{"formula": "FeCoIr2", "sg": "I-4m2", "xc": "r²SCAN", "volumetric mass density [g cm⁻³]": 16.06, "energy above the lowest-energy combination of other phases [meV atom⁻¹]": 101, "atomisation energy per atom [eV per atom]": 5.93, "electronic DOS g(EF) [per eV per atom]": 0.88}
{"formula": "Be4Te3Se", "sg": "P-4m2", "xc": "r²SCAN", "B0 [GPa]": 63}
{"formula": "TiMo2Mn2Ru4Zn2Sb", "sg": "I4/mmm", "xc": "r²SCAN", "energy gain of the FM state over the most stable alternative spin configuration [meV per magnetic atom]": -6}
{"formula": "RbMn2AsTe", "sg": "I4mm", "xc": "r²SCAN+rVV10", "average volume per atom [Å^3/atom]": 27.1}